InAl4BP6 (P3m1) / DFT-r2SCAN / enthalpy of formation -0.46 eV atom⁻¹
CsKS (P42/mmc) / DFT-PBEsol / enthalpy of formation -1.03 eV atom⁻¹
Ba4CoCuAg2N2 (I4/mmm) / SevenNet-l3i5 (machine-learned potential) / enthalpy of formation -0.29 eV atom⁻¹
Cu2SiO3 (Cmc21) / SevenNet-0 (machine-learned potential) (remark: doubtful) / enthalpy of formation -1.54 eV atom⁻¹
K2SnHfTeSe3 (Pm) / DFT (LDA) (remark: doubtful: it includes the strain energy of another functional's geometry) / enthalpy of formation -1.03 eV atom⁻¹
Sc2TeSe (P-6m2) / rSCAN / enthalpy of formation -1.57 eV atom⁻¹
La2Ni3Ga (P-6m2) / SevenNet-l3i5 (machine-learned potential) / enthalpy of formation -0.44 eV atom⁻¹
MnFe2Si (Fm-3m) / DFT-r2SCAN / enthalpy of formation -0.16 eV atom⁻¹
MgCd2Zn3Se6 (P3m1) / DFT-HSE06 / enthalpy of formation -0.90 eV atom⁻¹
Sr4Ir4CdInSi2 (I4mm) / DFT-r2SCAN / enthalpy of formation -0.56 eV atom⁻¹
LaNi2In2B (P4/mmm) / SOGGA / enthalpy of formation -0.30 eV atom⁻¹
Ba2RuRhGe2 (P-4m2) / PET-OMat-S (machine-learned potential) / enthalpy of formation -0.56 eV atom⁻¹
Ti2Ge (P4/nmm) / vdW-DF-cx (remark: doubtful: it includes the strain energy of another functional's geometry) / enthalpy of formation -0.63 eV atom⁻¹
Ti2GaSb3 (P-4m2) / OFR2 / enthalpy of formation -0.42 eV atom⁻¹
Mg2LaCuP3 (P63/mmc) / DFT-PBEsol / enthalpy of formation -0.68 eV atom⁻¹
Ga6AsP3Sb2 (P1) / DFT-r2SCAN / enthalpy of formation -0.38 eV atom⁻¹